We ran r²SCAN on BaNb<sub>2</sub>O<sub>5</sub> in Cmmm and found that its magnetic moment is 0.00 μB/atom. We ran r²SCAN on C49 HfSi<sub>2</sub> in Cmcm and found that its r2SCAN square-wire resistivity ρ (w = 8 nm, T = 300 K) is 30.2 micro-ohm cm. We ran r2SCAN, from the optical spectrum on BaPb<sub>3</sub>Sn<sub>2</sub> in P-3m1 and found that its Drude plasma frequency is 5.51 eV. When F<sub>18</sub>Si<sub>2</sub>Tl<sub>6</sub>Zr in P-31m is calculated with r²SCAN, the bulk modulus K is 34 GPa.